DFT results

When a top Zr atom (originally bonded to 6 F) carrying 2 C2H5 (the surface has 2 F fewer) on non-crystalline ZrF4 (periodic surface cell, 1.39 nm² in area) is calculated with r2SCAN+rVV10 (remark: one site of one small amorphous model), the Bader charge q of the zirconium atom is 2.49 e, the total Bader charge on the ligands is -0.86 e, the displacement of the Zr atom away from the surface is 0.17 Å, the minimum Zr-surface bond length is 2.16 Å and the CN of Zr to the surface (remaining bonds, excluding ligands) is 5.